At the PBEsol level, polar orthorhombic Hf0.5Zr0.5O2 (space group Pca2_1) with 3.12% of the cations replaced by La and 3.12% by P (σ = 0, Hf15Zr15LaPO64 SQS (one configuration), homogeneous P reversal through Pbcm, O anions traversing the metal planes) (remark: not checked against measurements) shows a barrier height for polarization switching of 153.3 meV per formula unit, an energy difference between the reversed and initial states at fixed dopant positions of 9.5 meV per formula unit and a P_s = ΔP/2 along the c axis of 72.8 μC/cm2.
According to PBEsol, polar orthorhombic (Pca21) HfO2 with La on 3.12% of the cation sites and P on 3.12% of the cation sites (stress-free, one quasi-random Hf30LaPO64 cell, uniform polarization reversal through the tetragonal structure) (remark: not checked against measurements; the tetragonal structure is distorted) has a barrier height for polarization switching of 34.0 meV per formula unit, an energy difference between the reversed and initial states at fixed dopant positions of -11.6 meV per formula unit and a P_s = ΔP/2 along the c axis of 46.8 μC/cm2.
At the HSE06 on r2SCAN+rVV10 geometries level, wurtzite-type ZnO with beryllium substituted on 8.33% of the cation sites ((0001) film, 0% biaxial strain, one Zn44Be4O48 SQS, lowest-barrier unconstrained switching path found, 48 f.u.) (remark: not checked against measurements) shows a barrier height for polarization switching of 53.2 meV per formula unit.
According to HSE06 on r2SCAN+rVV10 geometries, Li-Ta co-doped wurtzite GaN with 4.17% Li and 4.17% Ta on the cation sites (cell relaxed to zero stress, single Ga44Li2Ta2N48 SQS, all units switched together via the layered hexagonal phase) (remark: not checked against measurements) has a barrier height for polarization switching of 385.7 meV per formula unit.
At the HSE06 on r2SCAN+rVV10 geometries level, polar orthorhombic Hf0.5Zr0.5O2 (No. 29) with 3.12% of the anions replaced by N and 1.56% of the O sites vacant to balance charge ((001) layer under equibiaxial strain of -2%, one Hf16Zr16O61N2 special quasi-random cell, domain-wall-free switching through Pbcm with oxygen displaced across the cation layers) (remark: not checked against measurements) shows a barrier height for polarization switching of 163.3 meV per formula unit.
At the HSE06 on r2SCAN+rVV10 geometries level, polar orthorhombic (Pca21) Hf0.5Zr0.5O2 with Y on 9.38% of the cation sites and V on 9.38% of the cation sites (stress-free, one quasi-random Hf13Zr13Y3V3O64 cell, uniform polarization reversal with the polar and spacer layers swapping roles) (remark: not checked against measurements; the polar phase is strongly distorted) shows a barrier height for polarization switching of 29.5 meV per formula unit.
According to LDA, wurtzite-type Zn0.67Mg0.33O with strontium substituted on 4.17% of the cation sites (cell relaxed to zero stress, single Zn30Mg16Sr2O48 SQS, all units switched together via the layered hexagonal phase) (remark: not checked against measurements) has a barrier height for polarization switching of 63.1 meV per formula unit, an energy difference between the reversed and initial states at fixed dopant positions of 0.8 meV per formula unit and a P_s = ΔP/2 along the c axis of 81.8 μC/cm2.
At the r2SCAN+rVV10 level, ferroelectric Pca21-phase HfO2 with uncompensated V_O (3.12% of O sites) ((111) orientation, +2% equibiaxial strain, Hf32O62 simulation cell, homogeneous P reversal via polar/spacer layer role exchange) (remark: not checked against measurements; another path to the same state is lower) shows a barrier height for polarization switching of 82.4 meV per formula unit.
At the r2SCAN+rVV10 level, Mg-Hf co-doped wurtzite AlN with 8.33% Mg and 8.33% Hf on the cation sites ((0001) film, 0% biaxial strain, one Al40Mg4Hf4N48 SQS, lowest-barrier unconstrained switching path found, 48 f.u.) (remark: not checked against measurements) shows a barrier height for polarization switching of 81.3 meV per formula unit.
According to HSE06 on r2SCAN+rVV10 geometries, wurtzite ZnO with Si on 2.08% of the cation sites and compensating vacancies on 2.08% of the cation sites (stress-free, one quasi-random Zn46SiO48 cell, lowest unconstrained path found for polarization reversal in 48 formula units) (remark: not checked against measurements) has a barrier height for polarization switching of 48.1 meV per formula unit.
At the r2SCAN level, wurtzite-type BeO with zinc substituted on 4.17% of the cation sites (stress-free, one Be46Zn2O48 SQS, most favourable unconstrained ferroelectric reversal path identified in a cell of 48 f.u.) (remark: not checked against measurements) shows a barrier height for polarization switching of 53.8 meV per formula unit.
At the HSE06 on r2SCAN+rVV10 geometries level, ZrO2 (Pca2₁) doped with Ti at 12.5% of the cation sublattice ((001) film, 0% biaxial strain, one Zr28Ti4O64 SQS, lowest-barrier unconstrained switching path found, 32 f.u.) (remark: not checked against measurements) shows a barrier height for polarization switching of 8.8 meV per formula unit.
At the LDA level, In-doped wurtzite Zn0.67Mg0.33O with In on 8.33% of cation sites and charge-compensating vacancies on 4.17% of cation sites (cell relaxed to zero stress, single Zn26Mg16In4O48 SQS, all units switched together via the layered hexagonal phase) (remark: not checked against measurements) shows a barrier height for polarization switching of 7.9 meV per formula unit, an energy difference between the reversed and initial states at fixed dopant positions of 1.1 meV per formula unit and a P_s = ΔP/2 along the c axis of 63.0 μC/cm2.
At the r2SCAN level, Lu-doped polar orthorhombic Hf0.5Zr0.5O2 (Pca2₁) with Lu on 6.25% of cation sites and charge-compensating vacancies on 1.56% of O sites ((111) layer under equibiaxial strain of 0%, one Hf15Zr15Lu2O63 special quasi-random cell, domain-wall-free switching through Pbcm with oxygen displaced across the cation layers) (remark: not checked against measurements) shows a barrier height for polarization switching of 164.0 meV per formula unit, an energy difference between the reversed and initial states at fixed dopant positions of 3.1 meV per formula unit and a P_s = ΔP/2 along the c axis of 67.6 μC/cm2.
At the PBEsol level, polar orthorhombic Hf0.5Zr0.5O2 (space group Pca2_1) with 6.25% of the cations replaced by Al and 6.25% by Ta ((001) layer under equibiaxial strain of 0%, one Hf14Zr14Al2Ta2O64 special quasi-random cell, domain-wall-free switching through Pbcm with oxygen displaced across the cation layers) (remark: not checked against measurements) shows a barrier height for polarization switching of 149.7 meV per formula unit, an energy difference between the reversed and initial states at fixed dopant positions of 3.1 meV per formula unit and a P_s = ΔP/2 along the c axis of 73.6 μC/cm2.
According to HSE06 on r2SCAN+rVV10 geometries, Al0.75Sc0.25N in the wurtzite structure with 2.08% of its cations and 2.08% of its nitrogen atoms removed to form compensating vacancies (cell relaxed to zero stress, single Al35Sc12N47 SQS, all units switched together via the layered hexagonal phase) (remark: not checked against measurements) has a barrier height for polarization switching of 89.9 meV per formula unit.
According to r2SCAN, Zn-Zr co-doped wurtzite GaN with 16.7% Zn and 16.7% Zr on the cation sites ((0001) film, +2% biaxial strain, one Ga32Zn8Zr8N48 SQS, lowest-barrier unconstrained switching path found, 48 f.u.) (remark: not checked against measurements) has a barrier height for polarization switching of 78.5 meV per formula unit.
According to LDA, wurtzite AlN with Zn on 16.7% of the cation sites and Ti on 16.7% of the cation sites ((0001) film at -2% biaxial strain, one quasi-random Al32Zn8Ti8N48 cell, uniform polarization reversal through the layered hexagonal structure) (remark: not checked against measurements) has a barrier height for polarization switching of 454.1 meV per formula unit, an energy difference between the reversed and initial states at fixed dopant positions of -2.2 meV per formula unit and a P_s = ΔP/2 along the c axis of 140.6 μC/cm2.
At the PBEsol level, Ga-doped polar orthorhombic ZrO2 (Pca2₁) with Ga on 6.25% of cation sites and charge-compensating vacancies on 1.56% of O sites ((001) film, -3% biaxial strain, one Zr30Ga2O63 SQS, lowest-barrier unconstrained switching path found, 32 f.u.) (remark: not checked against measurements; the path passes a structure below both polar states) shows a barrier height for polarization switching of 26.8 meV per formula unit.
According to r2SCAN, Lu-doped polar orthorhombic ZrO2 (Pca2₁) with Lu on 6.25% of cation sites and charge-compensating vacancies on 1.56% of O sites ((111) layer under equibiaxial strain of 0%, one Zr30Lu2O63 special quasi-random cell, domain-wall-free switching through Pbcm with oxygen displaced across the cation layers) (remark: not checked against measurements) has a barrier height for polarization switching of 149.3 meV per formula unit, an energy difference between the reversed and initial states at fixed dopant positions of 2.0 meV per formula unit and a P_s = ΔP/2 along the c axis of 67.5 μC/cm2.
At the HSE06 on r2SCAN+rVV10 geometries level, polar orthorhombic ZrO2 (space group Pca2_1) with 6.25% of the cations replaced by V and 3.12% of the anions replaced by N (stress-free, one Zr30V2O62N2 SQS, most favourable unconstrained ferroelectric reversal path identified in a cell of 32 f.u.) (remark: not checked against measurements) shows a barrier height for polarization switching of 20.0 meV per formula unit.
At the r2SCAN level, polar orthorhombic (Pca21) ZrO2 with Sr on 3.12% of the cation sites and Mo on 3.12% of the cation sites (stress-free, one quasi-random Zr30SrMoO64 cell, lowest unconstrained path found for polarization reversal in 32 formula units) (remark: not checked against measurements) shows a barrier height for polarization switching of 11.5 meV per formula unit.
At the r2SCAN level, ferroelectric Pca21-phase Hf0.5Zr0.5O2 with uncompensated V_O (1.56% of O sites) (Hf16Zr16O63 SQS (one configuration), (111) film strained biaxially by +2%, collective polarization reversal with role reversal of polar and spacer layers) (remark: not checked against measurements; another path to the same state is lower) shows a barrier height for polarization switching of 56.4 meV per formula unit.
According to r2SCAN+rVV10, wurtzite-type ZnO with beryllium substituted on 25% of the cation sites ((0001) film, -1% biaxial strain, one Zn36Be12O48 SQS, lowest-barrier unconstrained switching path found, 48 f.u.) (remark: not checked against measurements) has a barrier height for polarization switching of 55.1 meV per formula unit.